When CaCuV2O7 in P2/c is calculated with r²SCAN+U with independent particles and r²SCAN+U's gap, the spread of the onset of absorption between polarisations is 0.12 eV, the electronic permittivity by independent particles is 4.55, the absorption coefficient at 589 nm is 0.00 per μm and the limiting solar efficiency of a film 50 nm thick is 4.7 %. When Hf6CO in P-31c is calculated with r²SCAN, the net moment is 0.00 μB/atom.